Rh-site vacancy at the Si-terminated surface of the MnP-type RhSi(011) slab, most stable termination, unreconstructed
functional: PBEsol + transition-state theory with r2SCAN vibrations
remark: the same calculation in r2SCAN missed its lab check on pure metals' adatoms; a lower path may exist
log10 of the defect diffusion coefficient along [100] in cm²/s at 300 °C: -17.8
log10 of the mass-transfer surface diffusivity δs·Ds in cm^3/s along [100] at 100 °C, stoichiometric composition: -54.7
log10 of the mass-transfer surface diffusivity δs·Ds in cm^3/s along [100] at 300 °C, stoichiometric composition: -38.1
log10 of the mass-transfer surface diffusivity δs·Ds in cm^3/s along [100] at 400 °C, stoichiometric composition: -33.5

polar orthorhombic (Pca21) HfO2 with Ce on 25% of the cation sites, stress-free, one quasi-random Hf24Ce8O64 cell, single domain, axis 1 the long one and 3 along the polarization as counted from fluorite
functional: r2SCAN+rVV10
remark: not checked against measurements
piezoelectric coefficient e33: -1.46 C/m2
piezoelectric coefficient e31: -0.94 C/m2
piezoelectric coefficient e32: -1.19 C/m2
piezoelectric coefficient e15: -0.08 C/m2
piezoelectric coefficient e24: 0.67 C/m2

the reaction PCH3* → CH3* + P* on Al-terminated θ-CuAl2(001)
functional: harmonic transition-state theory on rev-vdW-DF2
remark: this method missed its lab check on barriers
log10 of the forward rate constant in s⁻¹ at 200 °C: 1.4
log10 of the forward rate constant in s⁻¹ at 300 °C: 3.4
log10 of the forward rate constant in s⁻¹ at 400 °C: 4.9
log10 of the backward rate constant in site⁻¹ s⁻¹ at 300 °C and unit coverages: -1.3

clean silicon (001) 2×1 surface with one carbon atom in the nearest like top-layer site not bonded to the site, reaction GeH4(g) → GeH3* + H* (dissociative adsorption) at the two atoms of one dimer (bare Si and bare Si), A = 2.36 nm² per surface cell
functional: r2SCAN+rVV10
remark: not checked against measurements
adsorption energy before reaction (negative if bound): -0.43 eV
overall reaction energy, from the separated reactants to the product: -2.44 eV

bare W(110), O atom (in CO; bonded to C, and to W of the surface) of the adsorbed product of the step CoCp(CO)2 → Co(C5H5)(CO)* + CO*, coverage 0.88 per nm²
functional: RPBE ΔSCF on r2SCAN+rVV10 geometries
remark: not checked against measurements; the product may have lower forms
core-level O 1s binding-energy shift (relative to O bonded to C in gaseous CoCp(CO)2, after adding the adsorbate-free surface's work function): -3.18 eV

O on N's site in a stack of amorphous ZrO2 between TiN(001) electrodes, 4.2 Å inside the electrode from interface 1, at a site bonded to 6 Ti, 8.6×10¹³ per cm²
functional: hybrid DFT (HSE06)
remark: one site in one model
oxygen Bader charge: -1.50 e

m-zirconia, Os_Zr, spin state with total moment 0 μB for defect charge -2 and 1 μB for defect charge -3, metastable form of the defect at charge -2
functional: DFT (r2SCAN)
remark: a lower electronic state was found; one charge is never the lowest (negative U); this method missed its lab check
ε(2−/3−) − Ev: 2.77 eV
Ec − ε(2−/3−): 1.39 eV

Ni2Al3 [P-3m1], Ni_i, most stable open-site configuration found, dumbbells excluded
functional: RPBE + dilute-defect thermodynamics
remark: not checked against measurements
Arrhenius formation energy at 300 °C at exact stoichiometry: 0.52 eV
E_f^eff (300 °C, 0.2 at.% excess Al): 0.83 eV
E_f^eff (300 °C, 0.2 at.% excess Ni): 0.00 eV

an N vacancy in a stack of amorphous Ta2O5 between TiN(001) electrodes with 5.2 more O per nm², 4.3 Å inside the electrode from interface 1, at a site bonded to 6 Ti, 8.6×10¹³ per cm²
functional: DFT-PBEsol
remark: one site in one model; only its sign was checked against measurements
electron barrier shift (positive for an increase in effective work function): 0.04 eV

Si(111):F with a single F on every topmost Si atom, surface F atom (bonded to Hf of the adsorbate; 0.1 Å above the adsorbate-free surface's top heavy atom) beside reacted HfCl4 (split into Cl3FHf (with F from the slab, on F) and Cl (on Si)), surface coverage 0.87 nm⁻²
functional: r2SCAN on r2SCAN+rVV10 geometries
remark: an idealized termination; other products may be lower
Q_Bader of F (ground state): -0.73 e
Bader charge on F in the core-hole state, including the charge of the hole: -0.02 e

initially bare α-MoO3(010), after replacing 0.8 O per nm² by 2 F each, 1.29 nm² cell
functional: r2SCAN+rVV10
remark: the slab may be too thin
VBM of the upper half of the slab vs. vacuum: -9.03 eV
E_LUMO − E_vac for the upper half of the slab: -6.51 eV

dried amorphous SiO2, with strained, exposed Si and 1.4 free OH per nm², surface Si atom (bonded to 3 O, and to C of the adsorbate; 1.4 Å below the adsorbate-free surface's top heavy atom) beside reacted GaMe3 (split into C2H6Ga (on O) and CH3 (on Si)), coverage 0.69 per nm²
functional: r2SCAN ΔSCF on r2SCAN+rVV10 geometries
remark: its lab check passed, but had no case like this; one small patch, and a learned potential made the glass; the surface is metastable, as it has a lower form; other products may be lower
silicon 2p3/2 ionisation energy referred to the adsorbate-free surface's vacuum level after calibration against a single measured line: 108.28 eV
Si 2p3/2 binding energy shift relative to the substrate peak: -0.53 eV
initial-state component of the Si 2p3/2 binding energy shift with respect to the substrate line: -0.46 eV
final-state term of ΔEB(Si 2p3/2) relative to the substrate peak: -0.07 eV

surface reaction Al(C2H5)3I_ads → Al(C2H5)2I_ads + C2H5_ads at the Al/Sc-terminated (111) surface of Al3Sc
functional: harmonic transition-state theory on rev-vdW-DF2
remark: this method missed its lab check on barriers; no saddle, as the path falls straight to the products
log10 of the forward rate constant in s⁻¹ at 200 °C: 7.1
log10 of the forward rate constant in s⁻¹ at 300 °C: 7.8
log10 of the forward rate constant in s⁻¹ at 400 °C: 8.4

Si0.5Ge0.5(100)-2×1 surface with one hydrogen atom bonded to each end of every dimer, reaction Ge-H* + Ge2H6 → Ge-GeH3* + GeH4, 1.22 nm² supercell, gas pressure 10 Pa
functional: transition-state theory on HSE06-D3(BJ)//r2SCAN+rVV10
remark: r2SCAN+rVV10 missed its lab check on sticking probabilities; one random arrangement of the alloy; with estimated vibrations
log10 of the forward rate constant from the adsorbed state (s⁻¹) at 250 °C: -9.5

carbon (C) [Fd-3m], C primary knock-on atom (PKA), PKA bonded to 4 C, 184-atom supercell, T = 0 K, recoil about 3° off [110] and 37° from the direction to a bonded neighbor, impact parameter 0.1 Å with the C atom 2.5 Å ahead, single trajectory at a PKA energy of 61.6 eV
functional: r2SCAN molecular dynamics
potential energy relative to the perfect crystal at 24.48 fs: 51.89 eV
potential energy relative to the perfect crystal at 35.74 fs: 46.86 eV
potential energy relative to the perfect crystal at 54.3 fs: 42.35 eV
potential energy relative to the perfect crystal at 81.19 fs: 43.44 eV
potential energy relative to the perfect crystal at 121.4 fs: 41.25 eV
potential energy relative to the perfect crystal at 180.97 fs: 35.59 eV

reaction Ru(chd)(CO)3* → Ru(chd)(CO)2* + CO* on Ru(0001) precovered with 7.5 H per nm², 1.59 nm² cell, chd: 1,3-cyclohexadiene
functional: harmonic transition-state theory on rev-vdW-DF2
remark: this method missed its lab check on clean surfaces' barriers; may be too fast, as any rise to the separated fragments isn't counted
log10 of the forward rate constant in s⁻¹ at 200 °C: 11.6
log10 of the forward rate constant in s⁻¹ at 300 °C: 11.9
log10 of the forward rate constant in s⁻¹ at 400 °C: 12.1
log10(reaction probability per collision from the gas) at 300 °C, site blocking by the layer ignored: 0.0

monoclinic (P21/c) Hf0.5Zr0.5O2 with Ca on 9.38% of the cation sites and compensating vacancies on 4.69% of the O sites, stress-free, one quasi-random Zr15Hf14Ca3O61 cell
functional: DFT (r2SCAN)
remark: not checked against measurements
min(apc, bpc, cpc): 5.174 Å
second-longest pseudocubic lattice parameter: 5.195 Å
longest pseudocubic lattice parameter: 5.331 Å

amorphous HfO2 with 6.7 OH per nm², reaction O-H* + Hf(NMe2)4 → O-Hf(NMe2)3* + HNMe2 (Hf(NMe2)4 = tetrakis(dimethylamido)hafnium) at a full inhibitor layer of (dimethylamino)trimethylsilane (bound by SiMe3(NMe2) + H* → SiC3H9* + C2H7N; 2.5 per nm²), less one molecule per cell,, 1.19 nm² cell, gas at 10 Pa
functional: transition-state theory on rev-vdW-DF2//r2SCAN+rVV10
remark: not checked against measurements; from a constrained structure, not a true saddle; one patch of a glass that a learned potential made; with estimated vibrations
Arrhenius activation energy for reaction from the adsorbed state (250 °C): 0.28 eV
log10 of the forward rate constant from the adsorbed state (s⁻¹) at 250 °C: 7.2
log kb (base 10, backward reaction, s⁻¹) at 250 °C: 12.7
log10 γ (γ = reaction probability per collision) at 250 °C: -4.3

pristine TiN(100), ordered monolayer of the thiol C11H24OS (R-SH → RS* + ½ H2, R = 11-hydroxyundecyl), 4.48 molecules/nm², 2 per cell
functional: optB88-vdW on rev-vdW-DF2 geometries
remark: not checked against measurements
energy change per molecule on reaction of the gas with the uncoated surface (negative if energy is released): -2.63 eV

sapphire (alumina), Fe_i, defects of charge +2 at 1×10²⁰ cm⁻³, no scattering by free electrons or holes, mean over crystal directions
functional: PBEsol (partly with r2SCAN force constants) + T-matrix and Boltzmann transport
remark: the same calculation in r2SCAN missed its lab check on dopants that give free carriers; the defect's scattering is probably a little low
lattice thermal conductivity κL at 300 K for a boundary mean free path of 20 nm: 10.3 W/m-K
lattice thermal conductivity κL at 300 K for a boundary mean free path of 100 nm: 16.3 W/m-K
lattice thermal conductivity κL at 300 K for a boundary mean free path of 1000 nm: 24.0 W/m-K

non-crystalline In-Zn oxide of metal composition In:Zn = 1:3, O atom (bonded to 4 Zn; 3.67 Å from the defect) at interstitial H (charge -1; as a hydroxyl; nearest metals Zn at 2.4 Å, In at 2.5 Å, Zn at 2.6 Å, In at 2.6 Å and Zn at 2.8 Å)
functional: DFT (r2SCAN)
remark: not checked against measurements; a learned potential made the glass; metals trap two of the electrons, and in HSE06 such forms are almost never as stable as charge +1; includes a lasting rearrangement of the glass; without the cell's charged background, about 0.2 eV higher per unit of positive charge; with the core hole its sign may differ
O 1s BE shift (initial state only) vs. mean O BE of the defect-free film: -0.02 eV
defect-induced initial-state shift in the O 1s binding energy of the same atom: -0.21 eV

the reaction Ir(Me-amd)(CO)2* → Ir(Me-amd)(CO)* + CO* on Al/Ir-terminated IrAl(110), Me-amd: N,N'-dimethylacetamidinate
functional: r2SCAN+rVV10//rev-vdW-DF2
remark: this method puts whole depositions too far uphill
ΔE of reaction with adsorbates at infinite separation: -0.95 eV

the gas-phase dissociation 1-C6H12 → CH3CH2CHCH2CHCH2 + H, parent molecule: 1-hexene
functional: B2GP-PLYP-D3(BJ)//ωB97X-D3(BJ)
remark: not checked against measurements
BDE at 0 K: 4.12 eV

SiI(ads) on Si-terminated t-MoSi2(112) with preadsorbed Si (7.3 nm⁻²), in-plane cell area 1.24 nm²
functional: optB88-vdW//rev-vdW-DF2
remark: the same calculation in rev-vdW-DF2 missed its lab check on clean surfaces; the surface itself rearranges; the layer rearranges into a lower form than its reference; an adsorbed state may be short-lived; the search may have missed a lower arrangement of the layer
ΔE_form with SiH4, HI and H2 gases as the energy reference: -0.97 eV
weakening of adsorption relative to the clean surface (positive if weaker): 0.13 eV

the gas-phase dissociation SH(OMe) → SH + OCH3
functional: PBE0-D3(BJ)//ωB97X-D3(BJ)
remark: not checked against measurements
BDE at 0 K: 2.39 eV

ZrSi2 [Cmcm], interstitial O
functional: LAK + defect scattering theory
remark: not checked against measurements
direction-averaged residual resistivity per atomic percent in the dilute limit: 32.2 μΩ cm per at.%

deprotonation of [TiF3(OH)(H2O)2] in water to give [TiF3(OH)2]⁻, H2O and H⁺
functional: ωB97M-V/SMD//B3LYP-D4 with no outer waters and a literature proton hydration energy
remark: this method missed its lab check; the method's mean absolute error on like measurements is 4.1 log units
acid ionization constant (pK_a) at 25 °C: 2.9
ΔrG° at 25 °C: 16.8 kJ mol⁻¹

layered hexagonal phase of ZnO with a cadmium cation fraction of 41.7%, constrained to stay flat, zero stress, one Zn28Cd20O48 special quasirandom structure (SQS)
functional: r2SCAN+rVV10
remark: not checked against measurements
total energy relative to the wurtzite structure: 73.1 meV per formula unit

zinc-blende boron phosphide [F-43m], C_i, charge state +1, 1 unpaired electron, free-carrier scattering neglected, defect concentration 1 × 10²⁰ cm⁻³
functional: HSE06 (partly with r2SCAN force constants) + T-matrix and Boltzmann transport
remark: the same calculation in r2SCAN missed its lab check on dopants that give free carriers; leaves out scattering by the defect's spin or reorientation; from a small supercell, whose images affect the defect strongly
average inverse relaxation time for phonon-defect scattering at 1.5 THz (force-constant change ΔK only): 0.15 ns⁻¹
average inverse relaxation time for phonon-defect scattering at 2 THz (force-constant change ΔK only): 0.50 ns⁻¹
average inverse relaxation time for phonon-defect scattering at 3 THz (force-constant change ΔK only): 3.3 ns⁻¹
average inverse relaxation time for phonon-defect scattering at 4 THz (force-constant change ΔK only): 16 ns⁻¹
average inverse relaxation time for phonon-defect scattering at 6 THz (force-constant change ΔK only): 130 ns⁻¹
average inverse relaxation time for phonon-defect scattering at 8 THz (force-constant change ΔK only): 90 ns⁻¹

reaction Mo((CH3)3CNH)((CH3)3CN)(NH2)* → Mo((CH3)3CNH)((CH3)3CN)(NH)* + H* on Mo/N-terminated β-Mo2N(001)
functional: harmonic transition-state theory on optB88-vdW//rev-vdW-DF2
remark: the same calculation in rev-vdW-DF2 missed its lab check on barriers; the program warned about an electronic state
log10 of the forward rate constant in s⁻¹ at 200 °C: 3.7
log10 of the forward rate constant in s⁻¹ at 300 °C: 5.6
log10 of the forward rate constant in s⁻¹ at 400 °C: 6.9

interstitial H near the interface of pseudomorphic Si0.5Ge0.5 on Si(001), 7.4 Å into the Si0.5Ge0.5 from interface 1, bonded to 1 Ge + 1 Si at charge +1, bonded to 1 Si at charge -1
functional: DFT (r2SCAN)
remark: one site in one model; a metastable level in HSE06; the same calculation in HSE06 missed its lab check
(+1/0) charge transition level above the VBM of Si0.5Ge0.5: 0.25 eV

clean (101)-oriented anatase-type TiO2 surface, reacted MoOCl4 (split into Cl3MoO (on O and Ti) and Cl (on Ti)), surface coverage 0.86 nm⁻²
functional: r2SCAN on r2SCAN+rVV10 geometries
remark: other products may be lower
adsorbate-induced vacuum level shift relative to the adsorbate-free surface: 0.49 eV